DFT results

Co₄WTa(101̄0) [P6₃mc], 4.0 Å film by DFT (PBEsol) => work function 4.27 eV
Ni2Si [P-62m], (10-10) surface, 5.5 Å film by HSE06 hybrid DFT (remark: doubtful) => work function 4.87 eV; vs measured: Ni2Si (Pnma): work function = 4.9 eV